InGa3P4 (Amm2, no. 38), Te dopant on a P site (TeP) (next to 4 Ga), substituted fraction x = 1/16 | DFT-HSE06 (remark: doubtful: it includes the strain energy of another functional's geometry) | substitutional energy 1.3 eV
monoclinic LaTaO4 (P21/c), C substituting for O (site 4 of 4), 1 in 16 | DFT-HSE06 | substitutional energy 8.5 eV
Ca4MgAg5 (P4/mmm, no. 123), Sn dopant on a Mg site (SnMg), substituted fraction x = 1/4 | BEEF-vdW (remark: doubtful: it includes the strain energy of another functional's geometry) | substitutional energy 0.1 eV
Ti5Se4 (I4/m, no. 87), Sr dopant on a Ti site (SrTi) (12-fold site), substituted fraction x = 1/15 | DFT-HSE06 | substitutional energy 4.2 eV